Simulation summary

| Formula | Symmetry | Method | Valence-band separation E_v1 − E_v2 [eV] |
|---|---|---|---|
| TlHgRhF6 | P312 | DFT-r2SCAN | 0.05 |
| Rb3LiTi7O16 | P1 | DFT-r2SCAN | 0.17 |
| CaLaMgNbO6 | Cm | DFT-r2SCAN | 0.03 |
| Na2PdSe2 | Immm | DFT-r2SCAN | 0.15 |